r²SCAN+rVV10 predicts that a Cl atom (in CH3AlCl; bonded to Al; accepting an H bond from O) of reacted AlMe2Cl (split into CH3AlCl (on O) and CH3 (on Si)) on dried amorphous SiO2 substrate with exposed, strained silicon sites and 1.4 × 10¹⁴ free OH groups per cm² (coverage 0.69 per nm²) (remark: one small patch, and a learned potential made the glass; the surface is metastable, as it has a lower form; other products may be lower) has a bond length Cl-Al of 2.10 Å, a hydrogen-bond length from H to its acceptor (accepted from O) of 2.42 Å and a height above the adsorbate-free surface's top heavy atom of 0.3 Å.
r²SCAN+rVV10 predicts that a Cl atom (bonded to Al and 2 Ni of the surface) of reacted PCl3 (split into P (on Al and Ni) and 3 × Cl (on Al and Ni)) on clean NiAl(110) surface (coverage 1.08 per nm²) (remark: other products may be lower) has a bond length Cl-Al (to the surface) of 2.33 Å, a shortest bond length Cl-Ni (to the surface) of 2.34 Å, a longest bond length Cl-Ni (to the surface) of 2.52 Å and a height above the adsorbate-free surface's top heavy atom of 1.7 Å.